First-principles data

clean Ru(0001) surface, methanethiol adsorbed, cell footprint 1.01 nm² by r2SCAN+rVV10 => adsorption energy for molecular (undissociated) adsorption, negative if favorable -1.80 eV
amorphous Al2O3 with 7.2 OH/nm², MoCl5 adsorbed on a full inhibitor layer of 1,3-diisopropylimidazol-2-ylidene (bound by IiPr → IiPr*; 0.9 per nm²), cell footprint 1.11 nm² by optB88-vdW//r2SCAN+rVV10 (remark: not checked against measurements; one patch of a glass that a learned potential made; the slab has a lower form) => adsorption energy for molecular (undissociated) adsorption, negative if favorable -2.21 eV
amorphous SiO2 with 4.1 OH/nm², (2,4-dimethylpentadienyl)(ethylcyclopentadienyl)ruthenium adsorbed on a full inhibitor layer of bis(dimethylamino)dimethylsilane (bound by SiMe2(NMe2)2 + H* → SiC4H12N* + C2H7N; 2.1 per nm²), less one molecule per cell,, cell footprint 1.45 nm² by optB88-vdW//r2SCAN+rVV10 (remark: not checked against measurements; one patch of a glass that a learned potential made; the reference layer relaxed to a lower form; the slab has a lower form) => adsorption energy for molecular (undissociated) adsorption, negative if favorable -1.19 eV
a-Si3N4 with an areal density of 4.3 per nm² for NH2 and 4.3 per nm² for NH, pivalic acid adsorbed, cell footprint 1.16 nm² by ωB97M-V//r2SCAN+rVV10 (remark: not checked against measurements; one patch of a glass that a learned potential made; the slab has a lower form) => adsorption energy for molecular (undissociated) adsorption, negative if favorable -1.02 eV
amorphous HfO2 with 6.7 OH/nm², bis(ethylcyclopentadienyl)ruthenium adsorbed on a full inhibitor layer of aniline (bound by aniline + OH* → C6H6N* + H2O; 4.2 per nm²), cell footprint 1.19 nm² by optB88-vdW//r2SCAN+rVV10 (remark: not checked against measurements; one patch of a glass that a learned potential made) => adsorption energy for molecular (undissociated) adsorption, negative if favorable -1.01 eV
clean W(110) surface, (cyclopentadienyl)tris(dimethylamido)hafnium adsorbed on a full inhibitor layer of 1,3-dimethylimidazol-2-ylidene (bound by IMe → C5H7N2* + ½ H2; 3.4 per nm²), less one molecule per cell,, cell footprint 1.48 nm² by rev-vdW-DF2//r2SCAN+rVV10 (remark: not checked against measurements; its electronic state is in doubt) => adsorption energy for molecular (undissociated) adsorption, negative if favorable -0.82 eV
clean Mo(110) surface, MoO2Cl2 adsorbed, cell footprint 1.12 nm² by r2SCAN+rVV10 (remark: a structure isn't fully relaxed; the adsorbed molecule has a nearly broken bond) => adsorption energy for molecular (undissociated) adsorption, negative if favorable -5.06 eV
bare TiN(100), tetrakis(dimethylamido)hafnium adsorbed on a full inhibitor layer of ethanol (bound by EtOH → C2H5O* + ½ H2; 6.7 per nm²), less one molecule per cell,, 1.78 nm² cell by optB88-vdW//r2SCAN+rVV10 (remark: not checked against measurements) => adsorption energy for molecular (undissociated) adsorption, negative if favorable -0.90 eV